First-principles data

- COS (R3m, No. 160), 4.5 GPa: r2SCAN+rVV10 cell volume per atom 15.6 Å³ per atom
- MnRh5Cu2 (I4/mmm, No. 139): DFT-r2SCAN (remark: doubtful) cell volume per atom 13.2 Å³ per atom